Computed values

an adlayer of SiH on Si-terminated tetragonal MoSi2(112), 1.24 nm² cell by r2SCAN+rVV10//rev-vdW-DF2 (remark: not checked against measurements) → integral formation energy per adsorbate at 0.8 nm⁻², SiH4(g)/H2(g) references -0.36 eV, integral formation energy per adsorbate at 7.3 nm⁻², SiH4(g)/H2(g) references -0.28 eV, integral formation energy per adsorbate at 9.7 nm⁻², SiH4(g)/H2(g) references -0.20 eV
an adlayer of atomic I on Rh(111), 1.01 nm² cell by RPBE//rev-vdW-DF2 → average formation energy per adsorbate at a coverage of 1.0 nm⁻², relative to gas-phase I2 -1.65 eV, average formation energy per adsorbate at a coverage of 2.0 nm⁻², relative to gas-phase I2 -1.62 eV, average formation energy per adsorbate at a coverage of 3.0 nm⁻², relative to gas-phase I2 -1.60 eV, average formation energy per adsorbate at a coverage of 4.0 nm⁻², relative to gas-phase I2 -1.57 eV, average formation energy per adsorbate at a coverage of 5.0 nm⁻², relative to gas-phase I2 -1.44 eV, average formation energy per adsorbate at a coverage of 6.0 nm⁻², relative to gas-phase I2 -1.27 eV
atomic titanium overlayer on the silicon-terminated (021) face of C49-TiSi2 (unit cell with a < c < b), 1.36 nm² surface supercell by r2SCAN+rVV10//rev-vdW-DF2 (remark: not checked against measurements; the surface itself rearranges; lies above a mixture of thinner and denser layers in rev-vdW-DF2; may include the slab's own magnetism) → average formation energy per adsorbate with respect to solid Ti, 7.4 adsorbates/nm² -0.21 eV
atomic N adlayer on Al-terminated RuAl(100), 1.07 nm² surface supercell by rev-vdW-DF2 (remark: not checked against measurements; lies above a mixture of thinner and denser layers in rev-vdW-DF2) → average formation energy per adsorbate at a coverage of 3.7 nm⁻², relative to gas-phase N2 -0.62 eV, average formation energy per adsorbate at a coverage of 5.6 nm⁻², relative to gas-phase N2 -0.66 eV, average formation energy per adsorbate at a coverage of 7.4 nm⁻², relative to gas-phase N2 -0.69 eV, average formation energy per adsorbate at a coverage of 9.3 nm⁻², relative to gas-phase N2 -0.72 eV